Calculated properties

single hydrogen atom at an oxygen vacancy site in amorphous In-Ga-Zn oxide, cation ratio In:Ga:Zn = 5:1:6, q = -1, H–Zn = 1.87 Å, H–In = 2.00 Å, nearest O at 2.38 Å from H
functional: DFT (r2SCAN)
remark: a learned potential made the glass; this method's wavenumbers just missed their lab check
highest harmonic wavenumber of H: 1129 cm-1
Bader charge of H: -0.50 e

hydroxylated monoclinic ZrO2(-111) facet bearing 4.5 bridging OH groups per square nanometer, reaction O-H* + Ru(EtCp)2 → O-Ru(EtCp)* + EtCpH (Ru(EtCp)2 = bis(ethylcyclopentadienyl)ruthenium) at a full inhibitor layer of (dimethylamino)trimethylsilane (bound by SiMe3(NMe2) + H* → SiC3H9* + C2H7N; 3.0 per nm²), 1.33 nm² supercell
functional: rev-vdW-DF2//r²SCAN+rVV10
remark: not checked against measurements; from a constrained structure, not a true saddle
transition-state energy (relative to the separated reactants): 5.47 eV
activation barrier (from the adsorbed state): 5.98 eV
shift of the transition-state energy by the inhibitor (inhibited less uninhibited surface, each at its best site): 4.58 eV